Q: What does r2SCAN on HSE06 geometries give for As on Ge's site next to a vacancy of Ge in rutile GeO2 (P42/mnm) (charge -2, spin 1/2, about C1 symmetry, nucleus: O with 3 Ge at 1.87 to 1.92 Å, 2.65 Å from the atom with the most spin) (remark: in a test radical the isotropic part was over 25% off the all-electron value)?
A: The isotropic ¹⁷O hyperfine constant A$_{iso}$ is -3.88 MHz and the anisotropic ¹⁷O hyperfine coupling constant b (A∥ = a + 2b) is -4.86 MHz.

Q: What does PBEsol on HSE06 geometries give for Ge on the Si site neighboring a Li interstitial (Ge$_{\mathrm{Si}}$–Li$_{\mathrm{i}}$) in alpha-quartz SiO$_{2}$ (charge 0, spin 1/2, about C1 symmetry, nucleus: O with 2 Si at 1.61 Å, 3.35 Å from the atom with the most spin) (remark: this charge is never the stable one)?
A: The isotropic ¹⁷O hyperfine constant A$_{iso}$ is -16.5 MHz, the anisotropic ¹⁷O hyperfine coupling constant b (A∥ = a + 2b) is -1.52 MHz, the e²qQ/h for ¹⁷O is -5.20 MHz and the N↑ − N↓ in the atom's Voronoi cell is 0.030 electrons.

Task: estimate the DD-PBE0 on HSE06 geometries result for Ca on the Zr site neighboring an O vacancy (Ca$_{\mathrm{Zr}}$–V$_{\mathrm{O}}$) in m-ZrO$_{2}$ (charge -1, spin 1/2, on the O site with 3 Zr at a mean 2.09 Å, about C1 symmetry, nucleus: O with 4 Zr at 2.16 to 2.27 Å, 2.21 Å from the atom with the most spin).
Answer: isotropic ¹⁷O hyperfine constant A$_{iso}$ -5.76 MHz, anisotropic ¹⁷O hyperfine coupling constant b (A∥ = a + 2b) -1.37 MHz, e²qQ/h for ¹⁷O -0.56 MHz and N↑ − N↓ in the atom's Voronoi cell 0.009 electrons

Task: estimate the DD-PBE0 on HSE06 geometries result for Ti on the Hf site (Ti$_{\mathrm{Hf}}$) in ferroelectric orthorhombic HfO$_{2}$ (charge +1, spin 1/2, about C1 symmetry, nucleus: O with 1 Ti at 1.89 Å and 2 Hf at 2.22 to 2.52 Å, 2.29 Å from the atom with the most spin) (remark: a lower, rearranged state exists; the electron may be partly the host's own).
Answer: isotropic ¹⁷O hyperfine constant A$_{iso}$ -40.7 MHz, anisotropic ¹⁷O hyperfine coupling constant b (A∥ = a + 2b) -60.0 MHz, e²qQ/h for ¹⁷O -5.77 MHz and N↑ − N↓ in the atom's Voronoi cell 0.377 electrons

Q: What does DD-PBE0 on HSE06 geometries give for Mg on the Al site neighboring Mg on the Al site (Mg$_{\mathrm{Al}}$–Mg$_{\mathrm{Al}}$) in sapphire (Al$_{2}$O$_{3}$) (charge -1, spin 1/2, about C1 symmetry, nucleus: O with 2 Al at 1.83 to 1.95 Å and 2 Mg at 2.02 to 2.29 Å, with the most spin)?
A: The isotropic ¹⁷O hyperfine constant A$_{iso}$ is -49.5 MHz, the anisotropic ¹⁷O hyperfine coupling constant b (A∥ = a + 2b) is -122 MHz, the e²qQ/h for ¹⁷O is -14.4 MHz and the N↑ − N↓ in the atom's Voronoi cell is 0.795 electrons.

Q: What does DD-PBE0 on HSE06 geometries give for Cr on the Zn site (Cr$_{\mathrm{Zn}}$) in wurtzite ZnO (charge +1, spin 3/2, about Cs symmetry, nucleus: O with 1 Cr at 1.88 Å and 3 Zn at 2.03 to 2.05 Å, 1.88 Å from the atom with the most spin)?
A: The isotropic ¹⁷O hyperfine constant A$_{iso}$ is 1.73 MHz, the anisotropic ¹⁷O hyperfine coupling constant b (A∥ = a + 2b) is 3.09 MHz, the e²qQ/h for ¹⁷O is -1.49 MHz and the N↑ − N↓ in the atom's Voronoi cell is 0.035 electrons.

Q: What does r2SCAN on HSE06 geometries give for Ca on Ga's site next to interstitial Ga in β-Ga2O3 (C2/m) (charge +1, spin 1/2, on the Ga site with 6 O at a mean 2.00 Å, about C1 symmetry, nucleus: O with 4 Ga at 1.90 to 2.11 Å, 2.92 Å from the atom with the most spin) (remark: this charge is never the stable one; in a test radical the isotropic part was over 25% off the all-electron value)?
A: The isotropic ¹⁷O hyperfine constant A$_{iso}$ is -80.4 MHz and the anisotropic ¹⁷O hyperfine coupling constant b (A∥ = a + 2b) is -9.76 MHz.

Q: What does PBEsol on HSE06 geometries give for Ga on the Mg site neighboring a Mg vacancy (Ga$_{\mathrm{Mg}}$–V$_{\mathrm{Mg}}$) in rock-salt MgO (charge +1, spin 1, about C2v symmetry, nucleus: O with 5 Mg at 2.02 to 2.06 Å, 3.06 Å from the atom with the most spin, mean of 2 alike)?
A: The isotropic ¹⁷O hyperfine constant A$_{iso}$ is -2.51 MHz, the anisotropic ¹⁷O hyperfine coupling constant b (A∥ = a + 2b) is -4.32 MHz, the e²qQ/h for ¹⁷O is -0.66 MHz and the N↑ − N↓ in the atom's Voronoi cell is 0.118 electrons.

Q: What does HSE06 give for F on the O site neighboring N on the O site (F$_{\mathrm{O}}$–N$_{\mathrm{O}}$) in cubic Y$_{2}$O$_{3}$ (charge +1, spin 1/2, about C1 symmetry, nucleus: O with 4 Y at 2.25 to 2.36 Å, 2.99 Å from the atom with the most spin)?
A: The isotropic ¹⁷O hyperfine constant A$_{iso}$ is -2.74 MHz, the anisotropic ¹⁷O hyperfine coupling constant b (A∥ = a + 2b) is -2.50 MHz, the e²qQ/h for ¹⁷O is -0.63 MHz, the η is 0.25, the N↑ − N↓ in the atom's Voronoi cell is 0.013 electrons and the site-projected net spin of p character (PAW sphere) is 0.011 electrons.

Task: estimate the HSE06 result for Mg on the Hf site neighboring Y on the Hf site (Mg$_{\mathrm{Hf}}$–Y$_{\mathrm{Hf}}$) in ordered Hf$_{0.5}$Zr$_{0.5}$O$_{2}$ (Pc) (polar orthorhombic phase, Hf and Zr in alternate (001) planes, charge 0, spin 1/2, about C1 symmetry, nucleus: O with 2 Zr at 2.09 to 2.10 Å, 1 O at 2.17 Å and 1 Hf at 2.63 Å, with the most spin) (remark: a lower, rearranged state exists).
Answer: isotropic ¹⁷O hyperfine constant A$_{iso}$ -46.3 MHz, anisotropic ¹⁷O hyperfine coupling constant b (A∥ = a + 2b) -97.0 MHz, e²qQ/h for ¹⁷O -9.94 MHz, η 0.19, N↑ − N↓ in the atom's Voronoi cell 0.614 electrons and PAW-sphere s spin population of the atom 0.010 electrons

Task: estimate the r2SCAN on HSE06 geometries result for Cr on the La site (Cr$_{\mathrm{La}}$) in hexagonal La$_{2}$O$_{3}$ (P$\bar{3}$m1) (charge 0, spin 3/2, about Cs symmetry, nucleus: O with 1 Cr at 1.86 Å and 3 La at 2.37 to 2.39 Å, 1.86 Å from the atom with the most spin) (remark: in a test radical the isotropic part was over 25% off the all-electron value).
Answer: isotropic ¹⁷O hyperfine constant A$_{iso}$ -1.04 MHz and anisotropic ¹⁷O hyperfine coupling constant b (A∥ = a + 2b) 3.31 MHz